Calculated properties

C₁₈H₄F₄N₄Te₄ in P1̄, triclinic / rVV10 / mh* (harmonic average over directions) 1.926 m₀ / Voigt–Reuss–Hill shear modulus 6.36 GPa / aggregate Young's modulus Y (VRH) 16.76 GPa / isotropic Poisson ratio (VRH) 0.318
Pb3ZrHf2O9 in Cm / LAK (remark: doubtful) / mh* (harmonic average over directions) 0.877 m₀
MgCaRb₂Sb₂ in I4mm, tetragonal / DFT-r2SCAN (remark: doubtful) / mh* (harmonic average over directions) 1.467 m₀
ZnSnPbSe₃ in P2₁/m, monoclinic / DFT-r2SCAN / mh* (harmonic average over directions) 0.341 m₀